Computed values

[PBE+D3(BJ)] orthorhombic MoW2NbS8 in Pmm2, No. 25, V_{S}⁰ (next to 1 Mo and 2 W), 24-atom simulation cell: density of states within about 0.4 eV of the Fermi level = 0.283 states/eV per atom
[r²SCAN] TaTiSe4 in P-6m2, neutral Ti interstitial, 24-atom cell: density of states within about 0.4 eV of the Fermi level = 0.566 states/eV per atom
[GGA-PBE] Nb3Au in Pm-3n: density of states within about 0.4 eV of the Fermi level = 1.157 states/eV per atom
[LDA] rhombohedral GaVO3 in R32, No. 155: density of states within about 0.4 eV of the Fermi level = 0.427 states/eV per atom, spin polarisation near the Fermi level = 94.77 %, largest spin moment on one atom = 1.793 μB
[GGA-PBE] TiPdGe in P31m, neutral Ge vacancy (next to 6 Pd and 3 Ti), 27-atom cell: density of states within about 0.4 eV of the Fermi level = 0.669 states/eV per atom
[r²SCAN] A15 IrTi3, Ti_{Ir}⁰, 32-atom simulation cell (remark: doubtful: the average over energy may be far from the value at the Fermi level itself, and can even change the other way): density of states within about 0.4 eV of the Fermi level = 1.259 states/eV per atom
[GGA-PBEsol] monoclinic BiCu4As2PS4 in Pm, No. 6: density of states within about 0.4 eV of the Fermi level = 0.141 states/eV per atom, energy of mixing from Cu4BiAs3S4 and Cu4BiP3S4 in the Pm structure = 1.848 meV/atom
[LDA] hexagonal MoNbS4 in P-6m2, No. 187, Nb_{Mo}⁰, 24-atom simulation cell (remark: doubtful): density of states within about 0.4 eV of the Fermi level = 0.483 states/eV per atom
[r²SCAN] Pt3Zn3Sn2 in Pmm2: density of states within about 0.4 eV of the Fermi level = 0.294 states/eV per atom
[r²SCAN] RuIrO4 in P-421m, neutral Ru-on-Ir antisite, 24-atom cell: density of states within about 0.4 eV of the Fermi level = 0.474 states/eV per atom
[WC] orthorhombic AlZrHf2 in Pmm2, No. 25, Ti_{Al}, 12.5% Ti substitution: density of states within about 0.4 eV of the Fermi level = 0.943 states/eV per atom
[revPBE] Sc4Co7Ge6 in Im-3m, neutral Ge vacancy, 34-atom cell: density of states within about 0.4 eV of the Fermi level = 0.722 states/eV per atom
[optB86b-vdW] Au2InGa2 in P63/mmc, neutral Au-on-In antisite, 30-atom cell: density of states within about 0.4 eV of the Fermi level = 0.356 states/eV per atom
[LDA] orthorhombic ZnHf3N in Cmcm, No. 63: density of states within about 0.4 eV of the Fermi level = 0.612 states/eV per atom
[GGA-PBE] tetragonal SiGe2C in P-4m2, No. 115: density of states within about 0.4 eV of the Fermi level = 0.057 states/eV per atom
[r2SCAN+D3(BJ)] TiMoS2Se2 in P3m1, As substituting for S (next to 3 Mo), 25% As: density of states within about 0.4 eV of the Fermi level = 0.451 states/eV per atom
[GGA-PBE] tetragonal TaVO4 in I41md, No. 109: density of states within about 0.4 eV of the Fermi level = 0.308 states/eV per atom, spin polarisation near the Fermi level = 98.66 %, largest spin moment on one atom = 2.017 μB
[GGA-PBEsol] TiTaSi4 in F222, Mo substituting for Ti, 1 in 6: density of states within about 0.4 eV of the Fermi level = 0.321 states/eV per atom
[GGA-PBEsol] hexagonal WSiC2 in P63mc, No. 186, Bi_{Si}, 25% Bi substitution: density of states within about 0.4 eV of the Fermi level = 0.340 states/eV per atom
[GGA-PBEsol] ThSb2 in Cmme, under +1.5% of biaxial strain in the (110) plane: density of states within about 0.4 eV of the Fermi level = 0.449 states/eV per atom
[vdW-DF2] tetragonal IrNiGe in P4/nmm, No. 129 (remark: doubtful: the average over energy may be far from the value at the Fermi level itself, and can even change the other way): density of states within about 0.4 eV of the Fermi level = 0.811 states/eV per atom
[revPBE] tetragonal In6La in P4/nbm, No. 125: density of states within about 0.4 eV of the Fermi level = 0.272 states/eV per atom
[rev-vdW-DF2] SrInAl2As in P3m1, Pb substituting for As, 1 in 6: density of states within about 0.4 eV of the Fermi level = 0.348 states/eV per atom
[r2SCAN+SOC] monoclinic Sn2Cu3Ag3 in Pm, No. 6: density of states within about 0.4 eV of the Fermi level = 0.234 states/eV per atom